{"formula": "hP12-tungsten diboride", "sg": "P63/mmc, No. 194", "case": "neutral B vacancy (site 2 of 3), 48-atom cell, B-rich", "xc": "PET-MAD-S 1.6 (machine-learned potential)", "formation energy E_f [eV]": -0.8}
{"formula": "V2Mo8Ge3Si3", "sg": "C2, No. 5", "case": "neutral Mo vacancy (13-fold site), 32-atom cell, from the pure elements", "xc": "r²SCAN", "formation energy E_f [eV]": 1.6}
{"formula": "Mo2SSe2Te", "sg": "P3m1, No. 156", "case": "neutral Mo vacancy (next to 3 Se and 3 Te), under +1.6% of biaxial strain in the (0001) plane, 24-atom cell, from the pure elements", "xc": "LDA", "remark": "doubtful: it includes the strain energy of another functional's geometry", "formation energy E_f [eV]": 3.8}
{"formula": "Ge3Si3N8", "sg": "P-6, No. 174", "case": "neutral antisite Si on the Ge sublattice, 28-atom cell, from the pure elements", "xc": "WC", "remark": "doubtful: it includes the strain energy of another functional's geometry", "formation energy E_f [eV]": -2.5}
{"formula": "wurtzite cadmium telluride", "case": "neutral Te vacancy, 36-atom cell, Te-rich", "xc": "PBEsol", "remark": "doubtful: it includes the strain energy of another functional's geometry", "formation energy E_f [eV]": 3.5}
{"formula": "KHgAs", "sg": "P63/mmc, No. 194", "case": "neutral K vacancy, 24-atom cell, from the pure elements", "xc": "PBEsol", "formation energy E_f [eV]": 2.2}
{"formula": "stannite-type Cu2CoSiS4", "case": "neutral antisite Si on the Cu sublattice, 32-atom cell, from the pure elements", "xc": "TPSS", "remark": "not the ground state; doubtful: it includes the strain energy of another functional's geometry", "formation energy E_f [eV]": 1.6}
{"formula": "LaPdGa3", "sg": "I-4m2, No. 119", "case": "neutral La vacancy, 25-atom cell, from the pure elements", "xc": "MACE-MPA-0 (machine-learned potential)", "formation energy E_f [eV]": 3.8}
{"formula": "Li6SbAs", "sg": "R-3m, No. 166", "case": "neutral As vacancy, 32-atom cell, from the pure elements", "xc": "AM05", "formation energy E_f [eV]": 3.8}
{"formula": "In4AlP5", "sg": "Cm, No. 8", "case": "neutral In vacancy (site 1 of 4), 30-atom cell, from the pure elements", "xc": "PBEsol", "formation energy E_f [eV]": 4.4}
{"formula": "BaO2", "sg": "Pnma", "case": "neutral O vacancy (site 1 of 2), 24-atom cell, O-rich", "xc": "PBE", "formation energy E_f [eV]": 0.7}
{"formula": "GaAl2N3", "sg": "P-3m1, No. 164", "case": "neutral native N interstitial, 24-atom cell, from the pure elements", "xc": "r²SCAN", "formation energy E_f [eV]": 5.4}
{"formula": "Fe7Ni", "sg": "Cmmm, No. 65", "case": "neutral antisite Fe on the Ni sublattice, 32-atom cell, Ni-rich", "xc": "PET-OMat-S (machine-learned potential)", "formation energy E_f [eV]": -0.1}
{"formula": "WMoN2", "sg": "Pmm2, No. 25", "case": "neutral N vacancy (next to 2 Mo and 4 W), 32-atom cell, from the pure elements", "xc": "MACE-MPA-0 (machine-learned potential)", "formation energy E_f [eV]": 1.4}
{"formula": "YbC6", "sg": "P63/mmc, No. 194", "case": "neutral Yb vacancy, 56-atom cell, C-rich", "xc": "PBEsol", "remark": "doubtful", "formation energy E_f [eV]": 0.2}
{"formula": "GaAlN2", "sg": "P3m1, No. 156", "case": "neutral Al vacancy, 36-atom cell, from the pure elements", "xc": "SevenNet-l3i5 (machine-learned potential)", "formation energy E_f [eV]": 9.4}
{"formula": "LaY3N4", "sg": "Cmmm, No. 65", "case": "neutral N vacancy (next to 1 La and 5 Y), 32-atom cell, from the pure elements", "xc": "PBEsol", "formation energy E_f [eV]": 3.0}
{"formula": "B2PAs", "sg": "P-4m2, No. 115", "case": "neutral native P interstitial, 32-atom cell, from the pure elements", "xc": "SCAN", "remark": "doubtful: it includes the strain energy of another functional's geometry", "formation energy E_f [eV]": 6.5}
{"formula": "GeSi9", "sg": "R3m, No. 160", "case": "neutral Ar in an interstitial position, 40-atom cell, Ge-rich", "xc": "WC", "remark": "doubtful: it includes the strain energy of another functional's geometry", "formation energy E_f [eV]": 5.0}
{"formula": "S-phase MgCuAl2", "case": "neutral H in an interstitial position, 32-atom cell, from the pure elements", "xc": "r²SCAN", "formation energy E_f [eV]": 0.5}
{"formula": "Bi2Sb2Se3Te3", "sg": "Cm, No. 8", "case": "neutral native Te interstitial, 30-atom cell, from the pure elements", "xc": "PBEsol+D3(BJ)", "remark": "doubtful: it includes the strain energy of another functional's geometry", "formation energy E_f [eV]": 2.1}
{"formula": "In5AlAs6", "sg": "P1, No. 1", "case": "neutral antisite In on the As sublattice (site 5 of 6), 24-atom cell, from the pure elements", "xc": "PBE", "remark": "doubtful", "formation energy E_f [eV]": 1.9}
{"formula": "Pd3Cu", "sg": "I4/mmm, No. 139", "case": "neutral C in an interstitial position, 32-atom cell, Pd-rich", "xc": "LDA", "remark": "doubtful: it includes the strain energy of another functional's geometry", "formation energy E_f [eV]": 0.5}
{"formula": "InAu2BiSb2", "sg": "R3m", "case": "neutral Sb vacancy (10-fold site), 24-atom cell, from the pure elements", "xc": "SevenNet-l3i5 (machine-learned potential)", "remark": "doubtful: it relaxed to a cell whose proportions differ from the given one's by over 8%", "formation energy E_f [eV]": 0.1}
{"formula": "ferroelectric lithium tantalate", "sg": "R3c, No. 161", "case": "neutral antisite Li on the Ta sublattice, 40-atom cell, from the pure elements", "xc": "PBE", "remark": "doubtful: it includes the strain energy of another functional's geometry", "formation energy E_f [eV]": 13.6}
{"formula": "HfNbCN", "sg": "P-6m2, No. 187", "case": "neutral native N interstitial, 32-atom cell, from the pure elements", "xc": "PBEsol", "formation energy E_f [eV]": 2.8}
{"formula": "WS2 (tungsten disulfide)", "case": "neutral antisite S on the W sublattice in a sheet, 36-atom cell, W-rich", "xc": "LDA", "formation energy E_f [eV]": 7.5}
{"formula": "Fe3CoNi8", "sg": "Cmmm, No. 65", "case": "neutral Ni vacancy (site 1 of 3), 24-atom cell, from the pure elements", "xc": "r²SCAN", "remark": "doubtful: it includes the strain energy of another functional's geometry", "formation energy E_f [eV]": 2.1}
{"formula": "CdZnIn4O8", "sg": "F-43m, No. 216", "case": "neutral Li in an interstitial position, 28-atom cell, from the pure elements", "xc": "SevenNet-l3i5 (machine-learned potential)", "formation energy E_f [eV]": -0.7}
{"formula": "W4S3Se5", "sg": "P3m1, No. 156", "case": "neutral W vacancy (site 1 of 4), 36-atom cell, from the pure elements", "xc": "PBE+rVV10L", "remark": "doubtful: it includes the strain energy of another functional's geometry", "formation energy E_f [eV]": 4.6}
{"formula": "α-NaFeO2-type SrHfN2", "case": "neutral native Sr interstitial, 28-atom cell, from the pure elements", "xc": "PW91", "remark": "doubtful: it includes the strain energy of another functional's geometry", "formation energy E_f [eV]": 9.0}
{"formula": "In4P3As", "sg": "Amm2, No. 38", "case": "neutral P vacancy (site 1 of 2), 32-atom cell, from the pure elements", "xc": "PBEsol", "formation energy E_f [eV]": 2.3}